Computed values

[LAK on r2SCAN geometries] indium zinc oxide (amorphous, 5 In per 1 Zn), In atom (bonded to 5 O; 2.75 Å from the defect) at interstitial H (charge +1; as a hydroxyl; nearest metals In at 2.6 Å, In at 2.8 Å, In at 2.9 Å, In at 2.9 Å and In at 3.1 Å) (remark: such values missed their lab check, which had only other elements; a learned potential made the glass): ¹¹⁵In quadrupolar coupling constant C_Q = 288 MHz
[LAK on r2SCAN geometries] InGaZnO₄ quenched into the amorphous state at 3 K ps⁻¹, In atom (bonded to 6 O; 3.42 Å from the defect) at an O vacancy with one H 2.2 Å away (charge -1; as H on metal; the missing O was bonded to 2 Ga and 1 Zn; the metals nearest to the vacant site are Ga at 1.6 Å, Ga at 1.6 Å, Zn at 2.1 Å, Ga at 3.2 Å and Zn at 3.4 Å) (remark: such values missed their lab check, which had only other elements; a learned potential made the glass; metals trap two of the electrons, and in HSE06 such forms are almost never as stable as charge +1): ¹¹⁵In quadrupolar coupling constant C_Q = -106 MHz
[r2SCAN meta-GGA] a-In₂O₃, In atom (bonded to 5 O; 3.53 Å from the defect) at an O vacancy holding two H (charge 0; as two H on metals; the missing O was bonded to 4 In; nearest metals In at 2.0 Å, In at 2.2 Å, In at 2.3 Å, In at 2.4 Å and In at 3.3 Å) (remark: such values missed their lab check, which had only other elements; a learned potential made the glass): ¹¹⁵In quadrupolar coupling constant C_Q = 240 MHz, electric field gradient asymmetry parameter = 0.41
[HSE06 on r2SCAN geometries] indium gallium oxide (amorphous, 1 In per 1 Ga), In atom (bonded to 6 O; 3.88 Å from the defect) at interstitial H (charge -1; as H on metal; nearest metals Ga at 1.5 Å, In at 2.0 Å, In at 2.8 Å, Ga at 3.1 Å and In at 3.5 Å) (remark: such values missed their lab check, which had only other elements; a learned potential made the glass; usually not the lowest form at this charge): ¹¹⁵In quadrupolar coupling constant C_Q = 320 MHz